Simulation summary

| Crystal | Symmetry | Case | Method | Remark | Result |
|---|---|---|---|---|---|
| Hf3GeO8 | I-42m | Sc substituting for Hf (8-fold site), 1 in 12 | r2SCAN+D3(BJ) | doubtful: the moment doesn't fit the electron count, so bands are partly filled on this k-mesh | net spin magnetization integrated over the cell 0.859 Bohr magnetons; maximum local spin moment 0.065 Bohr magnetons |
| GdMnGe2O7 | Cmme | sulfur replacing oxygen (next to 2 Ge), 1 in 28 | PBEsol | - | net spin magnetization integrated over the cell 44 Bohr magnetons; maximum local spin moment 6.876 Bohr magnetons |
| Ba2OsHO6 | Cm | neutral oxygen vacancy (site 4 of 5), 30-atom cell | r2SCAN+rVV10 | not the ground state | net spin magnetization integrated over the cell 5 Bohr magnetons; maximum local spin moment 1.171 Bohr magnetons |
| rutile titanium dioxide | - | rhenium replacing titanium, 1 in 16 | vdW-DF | - | net spin magnetization integrated over the cell 3 Bohr magnetons; maximum local spin moment 1.800 Bohr magnetons |
| AgVF6 | P42/mcm | neutral vanadium-on-silver antisite, 32-atom cell | r2SCAN+D3(BJ) | - | net spin magnetization integrated over the cell 4 Bohr magnetons; maximum local spin moment 1.565 Bohr magnetons |
| digallium pentatelluride (Ga2Te5) | I4/m | sulfur replacing gallium, 1 in 8 | PBEsol | doubtful | net spin magnetization integrated over the cell 0.492 Bohr magnetons; maximum local spin moment 0.051 Bohr magnetons |
| wolframite-type indium niobate | - | rhenium replacing niobium, 1 in 4 | PBEsol | - | net spin magnetization integrated over the cell 2 Bohr magnetons; maximum local spin moment 0.900 Bohr magnetons |
| ZrNbMn2 | Fm-3m | W substituting for Nb, 1 in 8 | r2SCAN+rVV10 | doubtful | net spin magnetization integrated over the cell 3.317 Bohr magnetons |
| VNb4O12 | P1 | neutral F interstitial, 34-atom cell | r2SCAN | - | net spin magnetization integrated over the cell 1 Bohr magnetons; maximum local spin moment 0.798 Bohr magnetons |
| Rb2Cu2TiS4 | P42/mcm | cadmium replacing copper, 1 in 8 | LDA | doubtful: the run may have ended in a false, metastable or unconverged electronic or spin state | net spin magnetization integrated over the cell 0.003 Bohr magnetons; maximum local spin moment 0.001 Bohr magnetons |
| Y2Sc2GaN5 | R-3m | neutral Y vacancy, 30-atom cell | LDA | doubtful: the moment doesn't fit the electron count, so bands are partly filled on this k-mesh | net spin magnetization integrated over the cell 1.76 Bohr magnetons; maximum local spin moment 0.326 Bohr magnetons |
| CdZnGeO4 | Cmcm | copper replacing cadmium, 1 in 4 | TASK | - | net spin magnetization integrated over the cell 0.995 Bohr magnetons; maximum local spin moment 0.698 Bohr magnetons |
| SrMoF6 | Fm-3m | O substituting for F, 1 in 24 | HISS | - | net spin magnetization integrated over the cell 7 Bohr magnetons; maximum local spin moment 1.312 Bohr magnetons |
| Fr3MnO4 | Imm2 | chlorine replacing oxygen (6-fold site), 1 in 16 | PBEsol | - | net spin magnetization integrated over the cell 9 Bohr magnetons; maximum local spin moment 2.117 Bohr magnetons |
| 6H-zinc sulfide | - | antimony replacing sulfur (site 1 of 3), 1 in 24 | r2SCAN | doubtful: the moment doesn't fit the electron count, so bands are partly filled on this k-mesh | net spin magnetization integrated over the cell 0.778 Bohr magnetons; maximum local spin moment 0.209 Bohr magnetons |
| BaInCrF6 | P3m1 | mercury replacing indium, 1 in 6 | r2SCAN+rVV10 | doubtful: the cells may be in different spin or electronic states, so their differences needn't come from the stated change | net spin magnetization integrated over the cell 19 Bohr magnetons |